{"compound": "a free-standing (011) film of 12 cation layers cut from polar orthorhombic (Pca21) Hf0.5Zr0.5O2", "system": "polar axis c, Hf and Zr in alternate planes, with 3 H2O taken up on each face and 1 × (H⁺ taken off on the positive face and H⁺ added on the negative face) per 37 Å² cell", "method": "PBEsol on r²SCAN+rVV10 geometries", "remark": "not checked against measurements", "energy relative to the bulk monoclinic (P21/c) phase and free H2O at 0 K [meV per cation]": 6.5}